Computed values

Within HSE06 on r²SCAN+rVV10 geometries, antipolar orthorhombic (Pbca) ZrO2 with Al on 6.25% of the cation sites and compensating vacancies on 1.56% of the O sites (clamped to the polar phase's (001) plane at 0% biaxial strain, in its own lowest orientation, one quasi-random Zr30Al2O63 cell) (remark: not checked against measurements) is found to have an energy difference from the polar Pca2_1 film, E − E_film(Pca2_1) of 17.2 meV per formula unit. Within harmonic transition-state theory on RPBE//rev-vdW-DF2, HCN* dissociation into CH* and N* on the N/Ti-terminated TiN(100) surface is found to have a log10(k_1/s⁻¹), forward step, T = 200 °C of -17.4, a log10(k_1/s⁻¹), forward step, T = 300 °C of -12.2, a log10(k_1/s⁻¹), forward step, T = 400 °C of -8.5, a log₁₀(k_−1/s⁻¹), reverse step, per site with θ = 1 for each reacting adsorbate, T = 300 °C of 5.2 and a base-10 logarithm of the reactive sticking coefficient at 300 °C of -28.4. Within HSE06 ΔSCF on r²SCAN+rVV10 geometries, an O atom (bonded to C; accepting an H bond from O; one of 2 alike) of intact adsorbed Mo(CO)6 on hydroxylated monoclinic HfO2(-111), with 2.3 terminal OH and 2.3 bridging OH per nm² (coverage 0.76 per nm²) (remark: not checked against measurements; a bond of the surface opens) is found to have a core-level O 1s binding-energy shift (relative to O bonded to C in gaseous hexacarbonylmolybdenum) of -1.39 eV. Within RPBE//r²SCAN+rVV10, the removal of one surface atom as MoCl4(g) on molybdenum (110) surface, bare before adsorption, with 7.2 × 10¹⁴ Cl atoms/cm² adsorbed (0.84 nm^2 surface supercell) (remark: not checked against measurements; an upper bound) is found to have an energy cost of removal at the easiest site found, with any ligands abstracted from the surface of 6.30 eV. Within HSE06 (relaxed in HSE06), interstitial O in amorphous In-Ga-Zn oxide (In:Ga:Zn = 3:1:2) (at a site where it rests at charge 0 as a peroxide ion, with O bonded to In at 2.15 Å, In at 2.17 Å, and O bonded to Zn at 2.00 Å, In at 2.26 Å) (remark: a learned potential made the glass; not checked against measurements, and a related check on crystals missed; one site in one model) is found to have an effective correlation energy U of -0.54 eV. (diisopropylamino)silane adsorbed on a full inhibitor layer of butanethiol (bound by BuSH → C4H9S* + ½ H2; 6.1 per nm²) on clean (111) facet of Cu (simulation cell cross-section 1.48 nm²) was studied in rev-vdW-DF2//r²SCAN+rVV10 (remark: not checked against measurements), where its adsorption energy of the intact molecule, negative when bound equals -0.35 eV. perovskite SrZrO3 with 2 Ca for Sr in 8 formula units (one quasi-random cell, stress-free, space group P21/m, pseudocubic axes a ≤ b ≤ c, single domain at 0 K and fixed strain) was studied in r²SCAN+rVV10 with PBEsol's Born charges and ε∞ (remark: this method missed its lab check), where its mean static dielectric constant ε_0 equals 34.9, its static k-value in the a direction equals 38.8, its ε_b(0) equals 35.5 and its static dielectric tensor component ε_cc equals 30.3. Within TASK on r²SCAN geometries, Si3Ge:Ga (P-4m2, [Ga] = 3.8×10²⁰ cm⁻³, 1.04% of Si sites) (ordered alloy, periodic array of neutral dopants, site beside 2 Si and 2 Ge, at the undoped r2SCAN lattice, site symmetry mm2, no spin-orbit coupling) (remark: the same calculation in HSE06 missed its lab check; another form is close in energy, and other methods may prefer it) is found to have a free-hole optical mass m_opt of 0.302 m0 and an unscreened plasma frequency of 1.31 eV. Antisite As on the Ga sublattice in zinc-blende gallium arsenide (N↑ − N↓ equivalent to 1 μB at q = +1 and 0 μB at q = 0) was studied in r²SCAN + one-dimensional multiphonon theory with HSE06 coupling (remark: this level is far from its measurements; other routes probably dominate; such values missed their lab check badly, and real capture can be far faster), where its σ_n(T = 300 K) for direct multiphonon capture of an electron at a defect of charge +1 equals 1.1e-15 cm² and its direct nonradiative multiphonon hole capture cross section at T = 300 K, initial charge state 0 equals 1.3e-23 cm². The reaction F* + SiMe3(NMe2) → NMe2* + SiMe3F (SiMe3(NMe2) = (dimethylamino)trimethylsilane) on a-Al2O3 with 7.2 F/nm² (in-plane cell area 1.11 nm², pressure of the gas 10 Pa) was studied in transition-state theory on rev-vdW-DF2//r²SCAN+rVV10 (remark: this method missed its lab check on sticking probabilities; one patch of a glass that a learned potential made; other bonds change too; the slab has a lower form), where its log10 of the net rate per site in s⁻¹ at 150 °C, ignoring competing reactions equals -7.8, its log10 of the net rate per site in s⁻¹ at 250 °C, ignoring competing reactions equals -4.1, its log10 of the net rate per site in s⁻¹ at 350 °C, ignoring competing reactions equals -3.5 and its log10 of the net rate per site in s⁻¹ at 450 °C, ignoring competing reactions equals -3.3. a polar o-phase (Pca21) ZrO2 (101) film with 8 layers of metal ions and vacuum on both sides (bulk P ∥ c, clean slab) was studied in LDA on r²SCAN+rVV10 geometries (remark: not checked against measurements), where its parent-crystal ΔE vs. bulk monoclinic (P21/c) equals 40.1 meV per cation. An O atom (bonded to 1 In, 1 Ga and 1 Zn; 3.67 Å from the defect) at an O vacancy (charge +2; the missing O was bonded to 2 In, 1 Ga and 1 Zn; nearest metals Ga at 2.2 Å, Zn at 2.4 Å, In at 2.4 Å, In at 3.0 Å and Zn at 3.4 Å) in amorphous InGaZnO4 was studied in HSE06 on r²SCAN geometries (remark: such values missed their lab check; a learned potential made the glass; the sign means little, as η is near 1), where its ¹⁷O quadrupolar coupling constant C_Q equals -4.96 MHz. An O atom (neighbours Ga at 1.81 Å (which has 3 O), Zn at 1.99 Å (5 O), Zn at 2.03 Å (3 O), Zn at 2.11 Å (4 O); 2.68 Å from the defect) at an O vacancy holding one H (charge 0; as H on metal; the missing O was bonded to 2 Ga and 1 Zn; nearest metals Zn at 1.6 Å, Ga at 1.8 Å, Zn at 3.0 Å, Ga at 3.0 Å and Zn at 3.4 Å) in amorphous Ga-Zn-O with Ga:Zn = 1:2 was studied in HSE06 on r²SCAN geometries (remark: a learned potential made the glass; this form is never the stable one in HSE06), where its local s spin magnetization inside the PAW sphere equals 0.004 electrons and its l = 1 projected spin population in the atom's PAW augmentation sphere equals 0.071 electrons. the gas-phase dissociation GeHEt2⁺ → GeHEt⁺ + C2H5 was studied in ωB97M-V//ωB97X-D3(BJ) (remark: not checked against measurements), where its 0 K dissociation energy equals 3.55 eV. A vacancy of Ti in rutile TiO2 in P42/mnm (charge -1, spin 1/2, about C1 symmetry, nucleus: Ti with 6 O at 1.80 to 2.37 Å, 3.23 Å from the atom with the most spin) was studied in r²SCAN on HSE06 geometries (remark: this charge is never the stable one; the state is in doubt), where its quadrupole coupling constant eQV_zz/h for titanium-47 equals 30.5 MHz and its atomic spin population (Voronoi partitioning) equals -0.001 electrons. the gas-phase reaction AlMe2(NEtMe) → AlMe2(NHMe) + C2H4 was studied in CCSD(T)//ωB97M-V (remark: not checked against measurements), where its one-step enthalpic barrier at 298 K equals 296.2 kJ mol⁻¹. zinc blende AlN with Ga on 66.7% of the cation sites (stress-free, one quasi-random Ga32Al16N48 cell) was studied in HSE06 on r²SCAN+rVV10 geometries (remark: not checked against measurements), where its valence band offset relative to the wurtzite phase (anion-aligned) equals -0.01 eV and its conduction band minimum relative to that of the wurtzite phase, anion-aligned equals -0.20 eV. dissociative electron capture by gaseous BiF2 to give BiF + F⁻ was studied in PBE0-D3(BJ)//ωB97X-D3(BJ) (remark: not checked against measurements), where its thermochemical reaction threshold ΔE(0 K) equals 0.49 eV. Within B2GP-PLYP-D3(BJ)//ωB97X-D3(BJ), gaseous BH2Et (name: ethylborane) is found to have an IP_vert of 11.32 eV and an AIE of 10.15 eV. Within PBEsol, the band of the O-H stretch of OH bonded to two In (one mode per cell) at the reacting site before the step O-H* + MoO2Cl2 → O-MoO2Cl* + HCl on hydroxylated bixbyite In2O3(111) surface with 3.4 bridging OH/nm² (supercell cross-section 1.8 nm²) (remark: such values missed their lab check in r2SCAN+rVV10) is found to have a harmonic wavenumber of 3702 cm⁻¹. Within ωB97M-V/SMD//B3LYP-D4, the aqueous oxidation of the Si-H bond of Si(GeH3)2(OH)-H (a cluster model of SiGe) by peracetic acid (3 further explicit waters, etchant at 1 mol/L, multistep oxidation) (remark: this method missed its lab check; the change with temperature is unreliable) is found to have a ΔG‡ at 80 °C (maximum rise in G from the reactants or any prior minimum) of 112.0 kJ mol⁻¹ and a log10(k_Eyring/s⁻¹) per bond at 80 °C with 1 mol/L etchant of -3.7. Within r2SCAN, Dy-doped, O-deficient tetragonal ZrO2 (P42/nmc) with Dy on 6.25% of cation sites and compensating vacancies on 1.56% of O sites (fully relaxed, single Zr30Dy2O63 SQS) (remark: not checked against measurements) is found to have a shortest cell edge in the pseudocubic setting of 5.110 angstrom, an intermediate pseudo-cubic cell parameter of 5.116 angstrom and a longest cell edge in the pseudocubic setting of 5.209 angstrom. Al-doped, O-deficient tetragonal HfO2 (P42/nmc) with Al on 6.25% of cation sites and compensating vacancies on 1.56% of O sites (fully relaxed, single Hf30Al2O63 SQS) was studied in LDA (remark: the same calculation in r2SCAN+rVV10 missed its lab check; the tetragonal cell is distorted, and is tetragonal only on average), where its tr(ε^S)/3 (static, relative) equals 28.9, its lowest principal clamped static permittivity ε^S equals 21.5, its middle eigenvalue of the static dielectric tensor at fixed strain equals 30.6 and its largest principal static dielectric constant at fixed strain equals 34.6. Within ωB97M-V//PBE0-D3(BJ), the gas-phase reaction SeH(OEt) → Se + EtOH (remark: not checked against measurements) is found to have a ΔrH(298 K) of 90.3 kJ mol⁻¹, a Gibbs energy change on reaction at 298 K and 1 bar of 55 kJ mol⁻¹, a Gibbs energy change on reaction at 500 K and 1 bar of 31 kJ mol⁻¹ and a Gibbs energy change on reaction at 700 K and 1 bar of 7 kJ mol⁻¹.